{"compound": "orthorhombic WSnO4", "system": "+3.6% shear strain between [010] and [001]", "method": "DFT (PBEsol)", "orientationally averaged effective hole mass (harmonic average) [m0]": 1.409, "energy difference ΔE with respect to the unstrained lattice [meV/atom]": 3.349, "shear stress [GPa]": 2.185}
{"compound": "ordered Si0.5Ge0.5C", "space_group": "P3m1, #156", "method": "MS0", "orientationally averaged effective hole mass (harmonic average) [m0]": 0.549}
{"compound": "Ba2GeSe2S2", "space_group": "P21/m, #11", "system": "on the lattice of Ba2SiSe2S2", "method": "DFT (r2SCAN)", "remark": "doubtful", "orientationally averaged effective hole mass (harmonic average) [m0]": 0.442}
{"compound": "Cs2NiTe2", "space_group": "C2/m, #12", "method": "vdW-DF", "orientationally averaged effective hole mass (harmonic average) [m0]": 1.864}
{"compound": "W2Mo2SSe7", "space_group": "P3m1", "method": "rev-vdW-DF2", "orientationally averaged effective hole mass (harmonic average) [m0]": 1.206}
{"compound": "Ca2PdH4", "space_group": "I4/mmm, #139", "method": "DFT (PBEsol)", "orientationally averaged effective hole mass (harmonic average) [m0]": 0.891, "VRH shear modulus G [GPa]": 32.50, "isotropic Young's modulus in the Voigt–Reuss–Hill (VRH) scheme [GPa]": 80.80, "C11 [GPa]": 104.8, "C12 [GPa]": 21.48}
{"compound": "MgHgGe2P4", "space_group": "I-4, #82", "system": "-1.2% uniaxial strain along [001]", "method": "TM", "orientationally averaged effective hole mass (harmonic average) [m0]": 0.294, "energy difference ΔE with respect to the unstrained lattice [meV/atom]": 1.172, "σ (uniaxial, tension positive) [GPa]": -0.559}
{"compound": "Sn2N2BrI", "space_group": "Pmm2, #25", "method": "DFT (LDA)", "orientationally averaged effective hole mass (harmonic average) [m0]": 0.470}